TaNbO5 in Pmc21 was studied in WC (remark: doubtful: it includes the strain energy of another functional's geometry), where its energy of formation equals -2.7 eV per atom.
Within LDA+U, the O4 Ti1 Zr1(100) surface in No. 113 (7.1-Å-thick slab) is found to have an electron affinity of 4.8 eV.
Within PBEsol, As2 P1 Pd4 Sb1 Zr3 in No. 42 is found to have a calculated band gap of 0.4 eV.
HfZrN2 in P-6m2 was studied in HSE06, where its density of states within about 0.4 eV of the Fermi level equals 0.206 states/eV per atom, its shear modulus (Hill average) equals 170.3 GPa, its Young's modulus (Hill average) equals 423.2 GPa, its elastic constant C11 equals 545.6 GPa, its elastic constant C12 equals 155.0 GPa and its elastic constant C13 equals 117.5 GPa.
Within r2SCAN, S replacing Te (S_{Te}) (site 1 of 3) in Cd3 Hg1 Se1 Te3 in No. 1 (substitution level 1/12) is found to have a lattice constant a of 4.545 Å, a lattice constant b of 7.847 Å, a lattice constant c of 7.857 Å, a mean distance from the doped site to its 4 nearest neighbours of 2.577 Å and a change in volume per atom of -2.048 %.
In5GaP4As2 in Cm was studied in MVS, where its hole mass (harmonic mean over directions) equals 0.232 m_e.
Within HSE06, Ca3 P3 S2 Te1 Y3 in No. 8 is found to have a mean distance from Te to its 6 nearest neighbours of 3.063 Å and a mean distance from S to its 6 nearest neighbours of 2.938 Å.
the Al1 Ir1 Ni1 Y2(100) surface in No. 44 (6.2-Å-thick slab) was studied in PBEsol, where its surface energy equals 1.6 J/m².
Within HSE06, Ni4 Pb1 Sn1 Yb2 in No. 123 is found to have a volume of 18 Å³ per atom.
Te replacing Se (Te_{Se}) (next to 2 Pt and 1 Zr) in Hf1 Pt1 Se8 Zr2 in No. 10 (substitution level 1/16) was studied in r2SCAN+D3(BJ), where its lattice constant a equals 6.195 Å, its lattice constant b equals 3.781 Å, its lattice constant c equals 12.67 Å, its mean distance from the doped site to its 3 nearest neighbours equals 2.759 Å and its change in volume per atom equals 2.413 %.
Within HSEsol, the (010) surface of Ir6Zn5Ge in Cmmm (6.4 Å film) (remark: doubtful: it includes the strain energy of another functional's geometry) is found to have a surface energy of 2.2 J/m².
Co2 Fe5 Mn1 Ni2 in No. 99 was studied in PET-OMat-S (machine-learned potential), where its shear modulus (Hill average) equals 68.32 GPa, its Young's modulus (Hill average) equals 172.0 GPa, its elastic constant C11 equals 272.3 GPa, its elastic constant C12 equals 11.61 GPa, its elastic constant C13 equals 86.45 GPa and its elastic constant C33 equals 161.3 GPa.
Within r2SCAN, a (10-10) film of Mg1 O6 Sc2 Sn1 (film thickness ~9 Å, plane indexed on the ordered lattice, Ga replacing the outermost Sc atoms) is found to have a calculated smallest direct gap of 1.541 eV.
In experiments on MoC (NaCl type, Fm-3m), the band gap is 0 eV (a metal, no gap). Within PBEsol, gamma-MoC in P-6m2 is found to have a calculated band gap of 0.0 eV.
Within PET-OMat-S (machine-learned potential), Au3 Si2 Sr1 in No. 12 is found to have a bulk modulus of 77 GPa.
A neutral S monovacancy (V_{S}) (site 8 of 8) in Cd1 Mg3 S8 Zn4 in No. 8 (32-site supercell, all Δμ = 0 relative to the elemental phases) was studied in r2SCAN, where its defect formation energy equals 3.5 eV.
Al1 Au3 Ba2 Zn4 in No. 115 was studied in PBEsol, where its density of states within about 0.4 eV of the Fermi level equals 0.502 states/eV per atom.
A neutral Te-on-Cd antisite (Te_{Cd}) in Cd1 In2 Se1 Te3 in No. 1 (supercell size: 35 atoms) was studied in HSE06, where its calculated widest gap near the Fermi level equals 1.412 eV and its calculated gap between filled and empty levels equals 1.412 eV.
Within PBEsol, Ag1 Ru1 Ti4 in No. 123 is found to have an elastic constant C33 of 186.4 GPa, an elastic constant C44 of 87.25 GPa, a Poisson's ratio (Hill average) of 0.283, a longitudinal speed of sound in a polycrystal of 5.913 km/s, a transverse speed of sound in a polycrystal of 3.251 km/s and an elastic Debye temperature of 430.1 K.
Within PBEsol, the (010) surface of MgPd6Zn5 in Cmmm (12.3 Å film) is found to have a surface energy of 1.6 J/m².
CsMgInAs2 in C2/m was studied in MS0 (remark: doubtful: it includes the strain energy of another functional's geometry), where its energy of formation equals -0.6 eV per atom.
Within r2SCAN, the Co2 Ni3 Pt2(101) surface in No. 139 (7.8-Å-thick slab) is found to have a density of states within about 0.2 eV of the Fermi level of 1.049 states/eV per atom, a spin polarisation near the Fermi level of -57.87 % and a largest spin moment on one atom of 2.118 μB.
Al2 C2 N1 Ti5 in No. 166 was studied in OFR2, where its density of states within about 0.4 eV of the Fermi level equals 0.391 states/eV per atom.
Ni4 Pd1 Pt3 in No. 99 was studied in PBEsol, where its density of states within about 0.2 eV of the Fermi level equals 1.498 states/eV per atom, its spin polarisation near the Fermi level equals -53.13 % and its largest spin moment on one atom equals 0.816 μB.
Pd substituting for Ca in CaSnO3 in R-3 (1 in 6) was studied in PBEsol, where its substitution energy equals 7.1 eV.
Within BLYP, B substituting for Ge in Sr3GeO5 in I4/mcm (1 in 4) (remark: doubtful: it includes the strain energy of another functional's geometry) is found to have a substitution energy of -0.6 eV.
In3 Ni1 in No. 136 was studied in r2SCAN-L (remark: doubtful: the average over energy may be far from the value at the Fermi level itself, and can even change the other way), where its density of states within about 0.4 eV of the Fermi level equals 0.481 states/eV per atom.
Within HSE06, the Bi2 F8 Fe1(010) surface in No. 12 (11.0-Å-thick slab) is found to have a mean distance to the nearest neighbour of 2.123 Å, a distance between the film's outermost nuclei of 9.908 Å and a shortest distance between two atoms of 1.978 Å.
MoGaO3 in C2/c was studied in r2SCAN+rVV10 (remark: not the ground state), where its net moment equals 0.6 μB per atom.
A neutral Ni monovacancy (V_{Ni}) in Ni2 Si6 Ti1 in No. 164 (36-site supercell, all Δμ = 0 relative to the elemental phases) was studied in PET-OMat-S (machine-learned potential), where its defect formation energy equals 2.1 eV.
Cd3 Mg1 Se2 Te2 in No. 35 was studied in r2SCAN+D3(BJ), where its calculated widest gap near the Fermi level equals 1.400 eV and its calculated gap between filled and empty levels equals 1.400 eV.
Within HSE06, a neutral Y monovacancy (V_{Y}) (14-fold site) in Al1 Cu2 Y3 in No. 123 (supercell size: 24 atoms) is found to have a density of states within about 0.4 eV of the Fermi level of 0.504 states/eV per atom.